DFT results

HSE06 on r2SCAN geometries gives an O atom (bonded to 1 Ga and 3 Zn at 1.92 to 2.13 Å) in a-GaZnO (Ga:Zn = 1:2) (pristine, quenched model 5) (remark: such values missed their lab check; a learned potential made the glass) a C_Q(¹⁷O) of 3.09 MHz.